Simulation summary

tetragonal Ti5Se4 (space group I4/m), P dopant on a Se site (PSe), 1 in every 12 substituted
functional: HSE06
D(E) averaged from about 0.4 eV below to about 0.4 eV above EF: 0.556 states/eV per atom

hexagonal Ir3Sr5O12 (space group P-62m), Ru dopant on an Ir site (RuIr), 1 in every 6 substituted
functional: r2SCAN+D3(BJ)
remark: doubtful: the cells may be in different spin or electronic states, so their differences needn't come from the stated change
D(E) averaged from about 0.4 eV below to about 0.4 eV above EF: 0.285 states/eV per atom

orthorhombic SnNi3 (space group Pmmn)
functional: r²SCAN
D(E) averaged from about 0.4 eV below to about 0.4 eV above EF: 0.845 states/eV per atom

orthorhombic Mn4NbTi3 (space group Pmmm), Ta dopant on a Ti site (TaTi) (14-fold site), 1 in every 12 substituted
functional: r2SCAN+SOC
D(E) averaged from about 0.4 eV below to about 0.4 eV above EF: 0.971 states/eV per atom

VCoAs (space group Pnma), Zr substituting for V, 1 in 8
functional: PBEsol
D(E) averaged from about 0.4 eV below to about 0.4 eV above EF: 0.869 states/eV per atom
spin polarization near the Fermi level: 18.73 %
M_tot per cell: 5.38 Bohr magnetons
largest local magnetic moment (spin contribution): 0.707 Bohr magnetons

cubic Sn7Co3 (space group Im-3m), neutral Sn-site vacancy (VSn) (7-fold site), 40-atom host supercell
functional: HSE06
D(E) averaged from about 0.4 eV below to about 0.4 eV above EF: 0.339 states/eV per atom

tetragonal Ga5CoY (space group P4/mmm), Ni dopant on a Co site (NiCo), 1 in every 4 substituted
functional: LDA
D(E) averaged from about 0.4 eV below to about 0.4 eV above EF: 0.362 states/eV per atom

BaMg2AgGe (space group I4mm)
functional: PBEsol
D(E) averaged from about 0.4 eV below to about 0.4 eV above EF: 0.454 states/eV per atom

hexagonal AlTa3C2 (space group P63/mmc), Hg dopant on an Al site (HgAl), doped with 25% mercury
functional: vdW-DF2
D(E) averaged from about 0.4 eV below to about 0.4 eV above EF: 0.332 states/eV per atom

trigonal Pb6CdZnZr10 (space group P-31m)
functional: HSE12s
D(E) averaged from about 0.4 eV below to about 0.4 eV above EF: 0.625 states/eV per atom

trigonal MoNb2SnS8 (space group P3m1), Ta dopant on a Nb site (TaNb) (site 2 of 2), 1 in every 6 substituted
functional: r2SCAN+D3(BJ)
D(E) averaged from about 0.4 eV below to about 0.4 eV above EF: 0.245 states/eV per atom
spin polarization near the Fermi level: -36.72 %
largest local magnetic moment (spin contribution): 0.500 Bohr magnetons

monoclinic BiInAu (space group C2/m), Sn dopant on a Bi site (SnBi), 1 in every 8 substituted
functional: r2SCAN+SOC
D(E) averaged from about 0.4 eV below to about 0.4 eV above EF: 0.367 states/eV per atom